{"formula": "K₂Te₂Zn", "sg": "Ibam", "xc": "DD-r2SCANH with spin-orbit coupling", "E_g^dir − E_g (DD-r2SCANH) [eV]": 0.22}
{"formula": "ZnIn2Se4", "sg": "I-4", "xc": "DD-r2SCANH with spin-orbit coupling", "E_g^dir − E_g (DD-r2SCANH) [eV]": 0.00}
{"formula": "O₁₂Sc₆Te", "sg": "R3̄", "xc": "DD-r2SCANH with spin-orbit coupling", "E_g^dir − E_g (DD-r2SCANH) [eV]": 0.00}
{"formula": "Li2BaP2", "sg": "I4/mmm", "xc": "DD-r2SCANH with spin-orbit coupling", "E_g^dir − E_g (DD-r2SCANH) [eV]": 0.09}
{"formula": "half-Heusler PdSnTi", "sg": "F4̄3m", "xc": "DD-r2SCANH with spin-orbit coupling", "E_g^dir − E_g (DD-r2SCANH) [eV]": 0.79}
{"formula": "Ba2MgAsP", "sg": "Cmc21", "xc": "DD-r2SCANH with spin-orbit coupling", "E_g^dir − E_g (DD-r2SCANH) [eV]": 0.25}
{"formula": "Ca₂ClO₄V", "sg": "Pbcm", "xc": "DD-r2SCANH", "E_g^dir − E_g (DD-r2SCANH) [eV]": 0.00}
{"formula": "Cu₂Ga₂SeTe₃", "sg": "C2", "xc": "DD-r2SCANH with spin-orbit coupling", "E_g^dir − E_g (DD-r2SCANH) [eV]": 0.00}
{"formula": "CuMgO₄V", "sg": "Cmcm", "xc": "DD-r2SCANH with spin-orbit coupling", "E_g^dir − E_g (DD-r2SCANH) [eV]": 0.19}
{"formula": "PtSeSn", "sg": "P2₁3", "xc": "DD-r2SCANH with spin-orbit coupling", "E_g^dir − E_g (DD-r2SCANH) [eV]": 0.34}
{"formula": "O₈Rb₃ScV₂", "sg": "P3̄m1", "xc": "DD-r2SCANH with spin-orbit coupling", "E_g^dir − E_g (DD-r2SCANH) [eV]": 0.11}
{"formula": "RbPrCdTe3", "sg": "Cmcm", "xc": "DD-r2SCANH", "remark": "4f levels left out", "E_g^dir − E_g (DD-r2SCANH) [eV]": 0.09}
{"formula": "Cd₄SeTe₃", "sg": "I4̄2m", "xc": "DD-r2SCANH with spin-orbit coupling", "E_g^dir − E_g (DD-r2SCANH) [eV]": 0.00}
{"formula": "KNaO", "sg": "P4/nmm", "xc": "DD-r2SCANH", "E_g^dir − E_g (DD-r2SCANH) [eV]": 0.11}
{"formula": "X2-Sc2SiO5", "sg": "C2/c", "xc": "DD-r2SCANH", "E_g^dir − E_g (DD-r2SCANH) [eV]": 0.00}
{"formula": "HgZn2Se3", "sg": "Cc", "xc": "DD-r2SCANH with spin-orbit coupling", "E_g^dir − E_g (DD-r2SCANH) [eV]": 0.00}
{"formula": "pseudowollastonite (CaSiO3)", "sg": "C2/c", "xc": "DD-r2SCANH", "E_g^dir − E_g (DD-r2SCANH) [eV]": 0.00}
{"formula": "NaAlSe2", "sg": "I4/mcm", "xc": "DD-r2SCANH with spin-orbit coupling", "E_g^dir − E_g (DD-r2SCANH) [eV]": 0.18}
{"formula": "β-AlGaO₃", "xc": "DD-r2SCANH with spin-orbit coupling", "E_g^dir − E_g (DD-r2SCANH) [eV]": 0.05}
{"formula": "HfSe₆Zr₂", "sg": "P3̄m1", "xc": "DD-r2SCANH with spin-orbit coupling", "E_g^dir − E_g (DD-r2SCANH) [eV]": 0.69}
{"formula": "Ba₂Hf₇O₁₆", "sg": "R3̄", "xc": "DD-r2SCANH with spin-orbit coupling", "E_g^dir − E_g (DD-r2SCANH) [eV]": 0.21}
{"formula": "P₅Tl", "sg": "Pmc2₁", "xc": "DD-r2SCANH with spin-orbit coupling", "E_g^dir − E_g (DD-r2SCANH) [eV]": 0.10}
{"formula": "Mg2Ga2Se5", "sg": "P-3m1", "xc": "DD-r2SCANH with spin-orbit coupling", "E_g^dir − E_g (DD-r2SCANH) [eV]": 0.00}
{"formula": "Cs₂F₅Sb", "sg": "Cmcm", "xc": "DD-r2SCANH with spin-orbit coupling", "E_g^dir − E_g (DD-r2SCANH) [eV]": 0.05}
{"formula": "Na₂O₁₂Te₄W", "sg": "C2/c", "xc": "DD-r2SCANH with spin-orbit coupling", "E_g^dir − E_g (DD-r2SCANH) [eV]": 0.02}
{"formula": "Cu₂O", "sg": "Pn3̄m", "xc": "DD-r2SCANH with spin-orbit coupling", "E_g^dir − E_g (DD-r2SCANH) [eV]": 0.00}
{"formula": "scheelite-type CaMoO4", "sg": "I41/a", "xc": "DD-r2SCANH with spin-orbit coupling", "E_g^dir − E_g (DD-r2SCANH) [eV]": 0.00}
{"formula": "Ag2InGaO4", "sg": "C2/m", "xc": "DD-r2SCANH with spin-orbit coupling", "E_g^dir − E_g (DD-r2SCANH) [eV]": 0.46}
{"formula": "F₆ScTl", "sg": "R3̄", "xc": "DD-r2SCANH with spin-orbit coupling", "E_g^dir − E_g (DD-r2SCANH) [eV]": 0.27}
{"formula": "Al₅CuS₈", "sg": "F4̄3m", "xc": "DD-r2SCANH with spin-orbit coupling", "E_g^dir − E_g (DD-r2SCANH) [eV]": 0.02}
{"formula": "Ba₂LuO₆Sb", "sg": "Fm3̄m", "xc": "DD-r2SCANH with spin-orbit coupling", "E_g^dir − E_g (DD-r2SCANH) [eV]": 0.00}
{"formula": "AlK₃Te₃", "sg": "P2₁/c", "xc": "DD-r2SCANH with spin-orbit coupling", "E_g^dir − E_g (DD-r2SCANH) [eV]": 0.10}